Calculated properties

When NbMnB2 (Amm2, no. 38) is calculated with PET-OMat-S (machine-learned potential), the modulus of rigidity (Hill average) is 165.2 GPa, the Young's modulus E in the Hill approximation is 401.9 GPa, the ν_VRH is 0.217, the polycrystalline longitudinal elastic wave velocity v_l is 8.110 km/s, the polycrystalline transverse sound velocity is 4.877 km/s and the θ_D from elastic constants is 742.2 K.